First-principles data

Au2Ag7InSn2 (space group Amm2), v(Ag)[0] (next to 8 Ag and 4 Au), 36-atom cell by r2SCAN (remark: doubtful) -> electronic density of states near the Fermi level (within about 0.4 eV) 0.293 states/eV per atom